Computed values

We ran DFT-PBEsol on YCoAl₅ [P4/mmm] (+2% uniaxial strain parallel to [100]) and found that its density of electronic states g(E) within roughly 0.2 eV on either side of the Fermi level is 0.278 states/eV per atom, its energy difference ΔE with respect to the unstrained lattice is 3.999 meV/atom and its uniaxial stress σ (positive in tension) is 3.763 GPa. We ran SevenNet-l3i5 (machine-learned potential) on CdZnS2 [Pmn21] and found that its V/N is 23.0 Å^3/atom. We ran DFT (r2SCAN) on Y₂MoAl₃ [R-3m] and found that its out-of-plane (c-axis) ρλ product is 14.83 10⁻¹⁶ Ω m². We ran MEAM (force field) on AuCd-type MoPt (-1.6% biaxial strain parallel to (010)) and found that its energy difference ΔE with respect to the unstrained lattice is 13.72 meV/atom and its half-trace of the in-plane stress tensor (compression negative) is -9.847 GPa. We ran DFT-PBEsol on SrSnF6 [R-3] (remark: doubtful) and found that its unit-cell edge length a is 6.105 Å and its length of lattice vector c is 15.13 Å. When CuAgCdSnS₂Se₂ [P1] is calculated with PET-OMat-S (machine-learned potential), the Hill-averaged shear modulus GH is 17.45 GPa, the VRH Young's modulus is 47.10 GPa, the highest phonon frequency at q = 0 for the cell used in the calculation is 299.1 1/cm, the mixing enthalpy with respect to C2 Ag₂CdSnS₂Se₂ and C2 Cu₂CdSnS₂Se₂ is -0.757 meV/atom, the Poisson's ratio (Voigt–Reuss–Hill average) is 0.349 and the longitudinal acoustic velocity (polycrystalline average) is 3.821 km/s. When ordered Sc₀.₅Al₀.₅N [I4₁/amd] is calculated with DFT (r2SCAN), the V/N is 10.0 Å^3/atom. When BaSr2Bi2 [P-3m1] is calculated with DFT (r2SCAN), the lowest zone-centre optic mode frequency (negative when imaginary) is 50.78 1/cm. When VW₂MoSi₈ [P4/mmm] is calculated with vdW-DF, the V/N is 14.0 Å^3/atom. We ran DFT-PBEsol on Zr4InGa [I422] and found that its electrical resistivity at 300 K is 42.5 micro-ohm cm. We ran DFT-PBEsol on Au₂MgSiS₄ [Pmn2₁] and found that its formation energy is -0.55 eV/atom. When TiSiC₂ [P-4m2] (+0.8% uniaxial strain parallel to [100]) is calculated with PBEsol+DMFT, the maximum long-time d-shell magnetic moment in the paramagnetic phase is 0.025 μB and the highest instantaneous on-site magnetic moment of the d electrons is 1.440 μB. We ran SevenNet-0 (machine-learned potential) on Ba₂InO₃F [P4/nmm] and found that its formation energy is -2.55 eV/atom. We ran DFT (r2SCAN) on BeCdSi₂P₄ [I-4] and found that its hole effective mass (harmonic mean over directions) is 0.324 m0, its Hill-averaged shear modulus GH is 56.27 GPa, its VRH Young's modulus is 139.9 GPa, its single-crystal elastic constant C11 is 143.5 GPa and its single-crystal elastic constant C12 is 60.54 GPa. We ran PET-MAD-S 1.6 (machine-learned potential) on Sr2Mg2Ag4Al3In [Cm] and found that its V/N is 23.0 Å^3/atom. We ran DFT-PBEsol on TiBC [P63/mmc] and found that its density of electronic states g(E) within roughly 0.2 eV on either side of the Fermi level is 0.516 states/eV per atom, its Hill-averaged shear modulus GH is 188.5 GPa, its VRH Young's modulus is 461.9 GPa, its single-crystal elastic constant C11 is 667.6 GPa, its single-crystal elastic constant C12 is 141.7 GPa and its single-crystal elastic constant C13 is 176.7 GPa. We ran DFT-PBEsol on ordered TiIn₀.₂Al₀.₈ [P4/mmm] and found that its electrical resistivity at 300 K is 22.2 micro-ohm cm. When BaBeSbH [P3m1] is calculated with AM05, the lowest zone-centre optic mode frequency (negative when imaginary) is 109.5 1/cm, the average ε∞ is 10.46, the orientationally averaged refractive index in the long-wavelength limit is 3.234 and the birefringence Δn (ne − no) is -0.299. When NaAgCdGeO₄ [I-4] (constrained to the NaAgCdPbO₄ lattice) is calculated with SevenNet-l3i5 (machine-learned potential), the lowest zone-centre optic mode frequency (negative when imaginary) is 33.98 1/cm. We ran r²SCAN+rVV10 on MgTiIrZn [F-43m] and found that its formation energy is -0.51 eV/atom. When ScPtZn [Cmcm] is calculated with rMS-RPBEl, the formation energy is -0.95 eV/atom. We ran rSCAN on BaSrCa2Sb2O [I4mm] (-1.2% biaxial strain in the (001) plane) and found that its theoretical electronic band gap is 0.90 eV. When Tl₂SeBr₆ [I4/m] is calculated with DFT-PBEsol, the single-crystal elastic constant C44 is 3.79 GPa, the Poisson's ratio (Voigt–Reuss–Hill average) is 0.378, the longitudinal acoustic velocity (polycrystalline average) is 2.059 km/s, the vt (polycrystal) is 0.912 km/s and the Debye temperature from elastic constants is 98.82 K. When V₂S₅ (divanadium pentasulfide) [C2/c] is calculated with vdW-DF2 (remark: doubtful: it includes the strain energy of another functional's geometry), the formation energy is -0.95 eV/atom. We ran DFT (r2SCAN) on Y2InGaN4 [Amm2] and found that its formation energy is -0.89 eV/atom. When NaH₂N [Pmmn] is calculated with DFT (r2SCAN), the static εr is 18.6. When BSi₂P [I-42d] is calculated with hybrid DFT (HSE06), the V/N is 15.1 Å^3/atom. We ran PET-OMAD-S (machine-learned potential) on Cd₂Hg₄Se₃S₃ [P1] and found that its lowest zone-centre optic mode frequency (negative when imaginary) is 20.38 1/cm. We ran OFR2 on CaNbO3 [I4/mcm] and found that its formation energy is -2.90 eV/atom. When BaCaZn [P4/nmm] is calculated with hybrid DFT (HSE06), the single-crystal elastic constant C33 is 27.56 GPa, the single-crystal elastic constant C44 is 8.61 GPa, the Poisson's ratio (Voigt–Reuss–Hill average) is 0.228, the longitudinal acoustic velocity (polycrystalline average) is 3.010 km/s, the vt (polycrystal) is 1.787 km/s and the Debye temperature from elastic constants is 175.8 K. When Ti₂Ni [I4/mmm] is calculated with hybrid DFT (HSE06), the formation energy is -0.26 eV/atom. Experiment gives Ti2Ni (cubic, Fd-3m) a formation enthalpy of -80.8 kJ/mol (298 K). We ran TM on Ba₂Ag₂Al [Immm] and found that its formation energy is -0.16 eV/atom.